DFT results

r²SCAN gives Li2Mg3GeSi (R3m) an energy above the convex hull of 13 meV/atom, a crystal binding energy relative to isolated atoms of 2.70 eV/atom and a density ρ of 2.41 g/cc.
r²SCAN+U predicts that Tl2MgNp3O12 (P-1) has a volume of 17.7 Å^3/atom.
r²SCAN+rVV10 shifted to the HSE06 gap gives MgCe2Cs2Se6 (C2/m) a calculated absorption onset energy minus bandgap of 0.13 eV, an absorption threshold for vertical transitions at α = 10 μm⁻¹ of 2.27 eV, a 589 nm absorption coefficient due to k-conserving transitions of 0.28 per μm and an ideal solar cell efficiency for a 0.5 μm thick absorber with direct absorption only of 18.6 %.
r²SCAN predicts that HfZr (P-6m2) has a real relative permittivity (n² − k²) at 633 nm of 1.5 and an ε″(633 nm) of 33.
r²SCAN gives Al20Cr2La (Fd-3m) a La-site Vzz of 0.00 ×10²¹ V/m², a Cr-site Vzz of -1.70 ×10²¹ V/m², a ηQ(Cr) of 0.00, a magnitude of the Cr quadrupole coupling constant of 6.15 MHz and a highest nuclear quadrupole resonance frequency of chromium of 3.08 MHz.
r²SCAN gives Al3Na7O8 (P-1) an elastic stiffness C24 of 9.0 GPa, an elastic stiffness C25 of 5.1 GPa, an elastic stiffness C26 of 4.6 GPa, an elastic stiffness C34 of -4.6 GPa, an elastic stiffness C35 of 13.8 GPa and an elastic stiffness C36 of 1.6 GPa.
r²SCAN predicts that TmB2C2 (P4/mbm) has an elastic stiffness C11 of 551 GPa, an elastic stiffness C12 of 236 GPa, an elastic stiffness C13 of 35.1 GPa, an elastic stiffness C33 of 249 GPa, an elastic stiffness C44 of 92.8 GPa and an elastic stiffness C66 of 182 GPa.
r²SCAN gives Pt4Pd5V2 (P2/m) an electronic DOS at the Fermi energy of 0.86 per eV per atom.
r²SCAN+rVV10 gives BiLa3Na4S8 (R-3m) an average Bader volume of Na of 9.6 Å³, an average Bader volume of La of 20.9 Å³, an average Bader volume of Bi of 22.1 Å³ and an average Bader volume of S of 34.0 Å³.
r²SCAN predicts that CdMg2Rb3F9 (P-3m1) has a mh* (ab plane) of 5.7 mₑ and a mh* along c of 18 mₑ.
r²SCAN gives Cu3MgLa3 (Cmcm) a Mg-site Vzz of 1.74 ×10²¹ V/m², a ηQ(Mg) of 0.35, a magnitude of the Mg quadrupole coupling constant of 8.38 MHz and a highest nuclear quadrupole resonance frequency of magnesium of 2.45 MHz.
r²SCAN gives Y3Zn8 (Immm) an electronic DOS at the Fermi energy of 0.55 per eV per atom.
r²SCAN predicts that Pd8Ti2Y (C2/m) has a λ at the reflectance dip of 450 nm and a reflectivity at the dip of 52 %.
r²SCAN shifted to the HSE06 gap gives RhBa2Rb3O6 (C2/m) a calculated absorption onset energy minus bandgap of 0.12 eV, an absorption threshold for vertical transitions at α = 10 μm⁻¹ of 1.66 eV, a 589 nm absorption coefficient due to k-conserving transitions of 0.00 per μm and an ideal solar cell efficiency for a 0.5 μm thick absorber with direct absorption only of 18.3 %.
r²SCAN+U predicts that U3CeO8 (Cmmm) has an electronic DOS at the Fermi energy of 0.088 per eV per atom.
r²SCAN gives In2Zr4BN (P-3m1) a volume-normalised absorption cross-section of a small spherical particle in water over 400–700 nm of 16 μm²/μm³ and a volume-normalised absorption cross-section of a small spherical particle in water over 700–1350 nm of 4.8 μm²/μm³.